Simulation summary

formula  symmetry  functional  remark  energy relative to the 1T phase [meV/atom]
ZrTe$_2$  Pa-3  r2SCAN  doubtful: it includes the strain energy of another functional's geometry  300.1